Simulation summary

PBEsol+U+V (U and V by linear response) predicts that V3MoO6 (R3) (element: V) has a maximum local magnetic moment (PBEsol+U+V) of 1.65 μ_B. PBEsol+U+V (U and V by linear response) predicts that the barium copper iridium oxide Ba2CuIrO6 (I4/m) (element: Ir) has a maximum local magnetic moment (PBEsol+U+V) of 1.06 μ_B. PBEsol+U+V (U and V by linear response) gives Li2Mn3Si2O8 (P1) (element: Mn) a maximum local magnetic moment (PBEsol+U+V) of 4.11 μ_B. PBEsol+U+V (U and V by linear response) gives the titanium vanadium oxide Ti3VO8 (C222) (element: V) a maximum local magnetic moment (PBEsol+U+V) of 0.81 μ_B.